Computed values

Compound & Space group & Functional & Ideal switching field [MV/cm] \\
\hline
K2AgFeF6 & No. 225 & a symmetry test for polarity (on r2SCAN+U's structure) & 0.0 \\
K2TiTe2Se & No. 36 & a switching path (energies and Berry phases in r2SCAN+rVV10) & 9.6 \\
LiLa2FeO6 & No. 148 & a symmetry test for polarity (on r2SCAN+U's structure) & 0.0 \\
calcium dichloride (CaCl2) & No. 29 & a switching path (energies and Berry phases in r2SCAN) & 22.7 \\
Mg(OH)F & Pnma & a symmetry test for polarity (on r2SCAN+rVV10's structure) & 0.0 \\
PbHg2I3Cl3 & No. 146 & a switching path (energies and Berry phases in r2SCAN+rVV10) & 12.0 \\
monopotassium arsenate (KH2AsO4) & No. 43 & a switching path (energies and Berry phases in r2SCAN+rVV10) & 27.4 \\
lithium yttrium fluoride (LiYF4) & No. 125 & a symmetry test for polarity (on r2SCAN's structure) & 0.0 \\
LiSi2BO6 & No. 4 & a switching path (energies and Berry phases in r2SCAN) & 26.0 \\
Li3GaSiO5 & No. 33 & a switching path (energies and Berry phases in r2SCAN) & 40.3 \\
Li2Si2O5 & Ccc2 & a switching path (energies and Berry phases in r2SCAN) & 183.0 \\
NaTiO(AsO4) & Pna21 & a switching path (energies and Berry phases in r2SCAN) & 16.5 \\
Na2Sn(OH)6 & R-3 & a symmetry test for polarity (on r2SCAN+rVV10's structure) & 0.0 \\
RaBa3Nb4O14 & P21 & a switching path (energies and Berry phases in r2SCAN) & 3.5 \\
Li3NbSe4 & No. 31 & a switching path (energies and Berry phases in r2SCAN+rVV10) & 24.5 \\
gallium oxide hydroxide (GaO(OH)) & No. 160 & a switching path (energies and Berry phases in r2SCAN) & 9.7 \\
NaSb3F10 & No. 173 & a switching path (energies and Berry phases in r2SCAN) & 120.8 \\
NbSBr3 & No. 5 & a switching path (energies and Berry phases in r2SCAN+rVV10) & 11.3 \\
Na2TiMo3O12 & R3 & a switching path (energies and Berry phases in r2SCAN) & 10.4 \\
CoO(OH) & R3m & a switching path (energies and Berry phases in r2SCAN+rVV10) & 2.9 \\
tin hexathiohypodiphosphate (Sn2P2S6) & No. 7 & a switching path (energies and Berry phases in r2SCAN+rVV10) & 5.9 \\
cuprous iodide (CuI) & No. 156 & a switching path (energies and Berry phases in r2SCAN+rVV10) & 284.7 \\
NbI2Cl3 & No. 59 & a symmetry test for polarity (on r2SCAN+rVV10's structure) & 0.0 \\